Task: estimate the r2SCAN-D4/SMD//B3LYP-D4 result for Si-O bond breaking by aqueous HF/H3PO4 etchant in the Si(OSiH3)(CH3)2-OSiH3 cluster model of low-k carbon-doped oxide (direct reaction with 1 molar preassociated etchant, no adduct formed, 3 added explicit waters, not the lowest path identified) (remark: this method missed its lab check).
Answer: activation free energy at 25 °C (largest rise from the reactants or any earlier minimum) 82.2 kJ mol⁻¹

Q: What does HSE give for Ca on Al's site next to interstitial H in alpha-Al2O3 (R-3c) (charge -1, spin 1/2, about C1 symmetry, nucleus: O with 4 Al at 1.86 to 2.01 Å and 1 H at 2.01 Å, 2.01 Å from the atom with the most spin) (remark: this charge is never the stable one)?
A: The isotropic ¹⁷O HFCC is -42.8 MHz, the ¹⁷O dipolar hyperfine coupling T (A∥ = a_iso + 2T) is -9.96 MHz, the ¹⁷O quadrupole coupling constant is 2.12 MHz, the η is 0.48, the local spin population from Voronoi analysis is 0.054 electrons and the s-projected spin magnetization within the atom's PAW sphere is 0.005 electrons.

Q: What does optB88-vdW//rev-vdW-DF2 give for the reaction SiH2I2* → SiHI2* + H* on Si-terminated PtSi(011) (axes b < a < c) precovered with 3.8 CH3 per nm² (supercell area of 1.58 nm²) (remark: the same calculation in rev-vdW-DF2 missed its lab check on clean surfaces' barriers; any barrier to entering the layer is left out)?
A: The apparent activation barrier, referenced to the gas-phase reactant is -0.46 eV.

Task: estimate the r²SCAN result for interstitial O near the a-Al2O3/a-SiO2 interface (0.7 Å into the amorphous SiO2 from interface 2, bonded to 1 Al + 1 Si at charge +1, bonded to 1 Al + 1 Si at charge -2, Fermi level at the VBM of amorphous Al2O3, against O2 molecules) (remark: one site in one model; the defect moves or rebonds away from this site; its depth differs with its charge; not checked against measurements).
Answer: ΔEf, charge state -1 1.83 eV and ΔEf, charge state -2 3.25 eV

Q: What does r²SCAN give for interstitial Si near the interface of HfO2/SiO2 on Si(001) (2.6 Å into the amorphous SiO2 from interface 1, the upper (001) face of Si against SiO2, bonded to 2 O at charge +2, bonded to 1 O + 2 Si at charge -2) (remark: one site in one model; includes a wider rearrangement of the stack; the defect moves or rebonds away from this site; its depth differs with its charge; the same calculation in HSE06 missed its lab check)?
A: The effective U for charge state +1 is -0.33 eV.

Q: What does r2SCAN on r2SCAN+rVV10 geometries give for a Pca2_1 Hf0.5Zr0.5O2 (100) slab in vacuum (6 cation layers) (polar axis c, Hf and Zr in alternate planes, 1×2 cell, bare, doped with 1 La for Hf and 1 F for O per 51 Å² cell, dopants in the middle layers) (remark: not checked against measurements; its sign can depend on which middle layer the dopants took)?
A: The change in vacuum level difference upon doping (initially higher-E_vac face minus initially lower-E_vac face) is -0.35 eV.

Q: What does LAK on r2SCAN geometries give for Si3Ge (P-4m2) with Te on 0.521% of the Si sites (1.9×10²⁰ cm⁻³) (ordered alloy, periodic array of neutral dopants, site beside 2 Si and 2 Ge, at the undoped r2SCAN lattice, site symmetry mm2, no spin-orbit coupling) (remark: the same calculation in HSE06 missed its lab check; another form is close in energy, and other methods may prefer it)?
A: The optical mass for the same number of electrons added to the frozen bands of the undoped host is 0.443 m₀ and the bare plasma frequency ωp of the pristine host under rigid-band n-type doping to the same carrier density is 0.766 eV.

Task: estimate the r2SCAN on r2SCAN+rVV10 geometries result for a surface Ge atom (bonded to 3 Ge, and to W of the adsorbate; 0.5 Å below the adsorbate-free surface's top heavy atom) beside intact adsorbed WF6 on clean Ge(100)-p(2×2) surface with asymmetric dimers (coverage 0.78 × 10¹⁴ cm⁻²) (remark: partly dissociated, with a bond stretched by over 18%).
Answer: Bader atomic charge q(Ge) in the electronic ground state 0.03 e and final-state partial charge on Ge from Bader analysis, including the charge of the core hole -0.33 e

Task: estimate the harmonic transition-state theory on RPBE//rev-vdW-DF2 result for the reaction Rh(acac)(cod)* → Rh(CH3C(O)CHC(CH2)O)(cod)* + H* on Rh(111) precovered with 11.4 Al per nm² (1.57 nm² cell, acac: acetylacetonate, cod: 1,5-cyclooctadiene) (remark: a bond is so stretched that an adsorbate may be little more than its pieces; the layer has a lower arrangement that the search missed; the surface itself rearranges; the search may have missed a lower arrangement of the layer; may be too fast, as any rise to the separated fragments isn't counted).
Answer: log10(kf/s⁻¹) at 200 °C -0.9, log10(kf/s⁻¹) at 300 °C 1.5 and log10(kf/s⁻¹) at 400 °C 3.2

Q: What does HSE06 (relaxed in HSE06) give for amorphous indium germanium oxide (In:Ge = 5:1 in atomic ratio) with interstitial hydrogen (Fermi energy at EC, chemical potential set by ½H2) (remark: a learned potential made the glass; not checked against measurements)?
A: The standard deviation across samples of the minimum formation energy over all sites, charge +1 is 0.26 eV and the standard deviation σ over samples of the formation energy E_f(q = -1) at each sample's most stable site, with q = -1 limited to hydride geometries is 0.18 eV.

Q: What does r²SCAN give for As_In near the HfO2/In-terminated InAs(001) interface (6.7 Å into the InAs from interface 2, the lower cation-terminated (001) face of InAs against HfO2, at a site bonded to 4 As, Fermi level at the VBM of InAs, against grey As and tetragonal In) (remark: one site in one model; not checked against measurements)?
A: The ΔEf, charge state +2 is 1.70 eV, the ΔEf, charge state +1 is 1.76 eV and the ΔEf, charge state 0 is 2.12 eV.

Task: estimate the HSE result for O on N's site beside O on N's site in free-standing monolayer h-BN (remark: depends on the cell's size; not checked against measurements).
Answer: formation energy when neutral (from O2 gas and N2 gas) 0.88 eV

Q: What does ωB97X-D3(BJ) give for the product complex of the gas-phase ligand exchange Hf(N(CH3)2)4 + AlI3 → Hf(N(CH3)2)3I + Al(N(CH3)2)I2 (total electron spin 0)?
A: The Al-N internuclear distance for the bond formed in going from reactants to products is 1.89 Å and the Mayer bond index of the Al-N bond that the reaction creates is 0.76.

Task: estimate the r²SCAN result for a substitutional potassium impurity at the zirconium site (KZr) in ZrB2 (P6/mmm, No. 191) (rich limits from the elemental reference phases or the onset of spontaneous vacancy formation, neglecting secondary compound phases) (remark: not checked against measurements; may not be converged with the cell's size).
Answer: solution energy of K under Zr-rich conditions, relative to bulk K 7.23 eV and solution energy of K under B-rich conditions, relative to bulk K 4.03 eV

Q: What does r²SCAN give for a substitutional titanium impurity at the magnesium site adjacent to a substitutional boron impurity at the magnesium site (TiMg–BMg) in B1 MgO (charge +3, Cs symmetry, local vibrational mode: the 3rd highest of 4, mostly of atoms other than the defect's B)?
A: The highest single-atom kinetic energy fraction of the mode among 3 O neighbors at 1.41 Å from the defect B atom is 0.32, the fractional contribution to the mode's kinetic energy from the 2nd largest contributor of 3 oxygen atoms 1.41 Å from the defect's boron is 0.31, the fractional contribution to the mode's kinetic energy from the 3rd largest contributor of 3 oxygen atoms 1.41 Å from the defect's boron is 0.31 and the KE(defect B)/KE(mode) is 0.04.

Q: What does B2GP-PLYP-D3(BJ)//ωB97X-D3(BJ) give for the gas-phase dissociation BMe3(OMe2) → BMe3 + Me2O (remark: not checked against measurements)?
A: The BDE at 0 K is 0.15 eV.